{"formula": "Si3As4", "sg": "P-43m", "xc": "DFT-LDA", "ρ [g/cm^3]": 4.395, "average nearest-neighbor distance ⟨dNN⟩ [Å]": 2.387, "unit-cell edge length a [Å]": 5.254, "average nearest-neighbor distance at the 4-coordinate Si site [Å]": 2.387}